- bcc Mo Σ11 (113)[1-10] symmetric tilt grain boundary containing B, area per solute atom of 0.99 nm²: DFT-r2SCAN (remark: this method missed its lab check) segregation energy from an interstitial site in bulk Mo (negative if bound) (most stable site) -3.75 eV